Crystal  Space group  Theory  Crystallographic density D_x [g/cc]  Energy relative to the most stable decomposition products [meV per atom]  Energy of cohesion [eV per atom]  Electronic DOS g(E_F) [per eV per atom]
KPt2Po3  R-3m  r2SCAN+rVV10  9.43  26  3.85  0.02